Computed values

Compound, Case, Functional, Remark, Shortest bond length Hf-O [Å], Longest bond length Hf-O [Å], Shortest bond length Hf-O (to the surface) [Å], Longest bond length Hf-O (to the surface) [Å], Height above the adsorbate-free surface's top heavy atom [Å]
"hydroxylated monoclinic HfO2(-111), with 2.3 terminal OH and 2.3 bridging OH per nm²", "Hf atom (in C3H9HfO3; bonded to 3 O, and to 2 O of the surface) of the adsorbed product of the step O-H* + Hf(OMe)4 → O-Hf(OMe)3* + MeOH, coverage 0.76 per nm²", r²SCAN+rVV10, the product may have lower forms, 1.93, 2.06, 1.92, 2.13, 0.8